Q: What does r2SCAN+rVV10 with HSE06 band edges give for the interface between TiN(001) and ZrO2-terminated BaZrO3(001) (cubic perovskite type)?
A: The electron injection barrier is 0.926 eV.

Task: estimate the r2SCAN+rVV10 result for Fm-3m PtIn2(111) on F-43m ZnS(111)A, fit 3 (remark: this method failed a lab check: work of separation).
Answer: work of separation (WoS) 0.788 J/m²

Task: estimate the r2SCAN with HSE06 band edges result for Ti5Ge3 on ZnS(110) (remark: this method failed a lab check: a barrier's change between two contacts on one III–V crystal; this method failed a lab check: a barrier's change between two nitrides or other such compounds on Si or Ge).
Answer: electron injection barrier 1.31 eV and hole injection barrier 2.04 eV

Q: What does r2SCAN+rVV10 give for single-layer WSi2N4 in contact with Ir(100)?
A: The unrelaxed interfacial cleavage energy is 0.534 J/m², the monolayer–substrate separation is 3.18 Å, the contact work function is 5.74 eV and the shift of the vacuum level caused by the 2D overlayer is -1.02 eV.

Q: What does r2SCAN+rVV10 with HSE06 band edges give for a film of I4/mmm MoSi2(001) on P4_2/mnm GeO2(100) (remark: this method failed a lab check: a barrier's change between two metals on one substrate)?
A: The electron injection barrier is 0.0944 eV and the hole injection barrier is 3.66 eV.

Task: estimate the HSE06 + spin-orbit coupling result for the interface of Si0.875Sn0.125 with Ge grown on Si(001).
Answer: CBO (second layer − the first layer) 0.421 eV, VBO (first layer − the second layer) -0.566 eV, theoretical band gap Eg of the first layer 0.600 eV and theoretical band gap Eg of the second layer 0.455 eV

Task: estimate the r2SCAN+rVV10 result for Cc Ga2Se3(010) covered by F-43m AlSb(110).
Answer: work of separation (WoS) 0.537 J/m², shortest film–substrate distance 2.46 Å and interface dipole barrier 0.00765 eV

Task: estimate the r2SCAN+rVV10 result for Fm-3m Al(111) on R-3 Zn2SiO4(21-31), fit 3 (remark: this method failed a lab check: work of separation).
Answer: work of separation (WoS) 1.63 J/m²

Q: What does r2SCAN+rVV10 give for SrCdPF (space group P4/nmm)?
A: The incompressibility is 60 GPa.

Q: What does r2SCAN+rVV10 give for Mg4As2O9 (space group P-3c1) (partner: Ag(111))?
A: The work of adhesion to Ag(111) (r2SCAN+rVV10) is 0.79 J/m², the ratio of work of adhesion to work of cohesion for the interface with Ag(111) (DFT, r2SCAN+rVV10) is 0.34 and the interface energy with Ag(111) (r2SCAN+rVV10) is 1.60 J/m².

Q: What does an estimate of the branch point (r2SCAN) give for BiMg9In15Sn7N32 (space group Cm)?
A: The EBP − E_VBM is 1.59 eV.

Q: What does r²SCAN give for the ZnS(110)–GdSi interface?
A: The interface energy is -1.88 J/m².

Q: What does r2SCAN+rVV10 give for P6_3mc ZnO(10-10) covered by P6_3mc BeO(0001)A?
A: The work of separation (WoS) is 1.48 J/m², the shortest film–substrate distance is 1.63 Å and the interface dipole barrier is -0.587 eV.

Q: What does r2SCAN+rVV10 give for the interface between Pt(001) and Sr2TiO4(001) (K2NiF4 type) (remark: this method failed a lab check: a work of adhesion's change between two substrates)?
A: The interfacial cleavage energy is 1.49 J/m², the work of adhesion Wad (at most 2γ_metal) is 1.49 J/m² and the contact angle is 114 °.

Q: What does r2SCAN+rVV10 with HSE06 band edges give for single-layer MoTe2 in contact with As(0001) (remark: this method failed a lab check: a barrier's change between two contacts, against spectra)?
A: The electron injection barrier is 0.460 eV and the hole injection barrier is 0.916 eV.

Task: estimate the r²SCAN result for Ta on InAs(110).
Answer: interface energy 0.0604 J/m²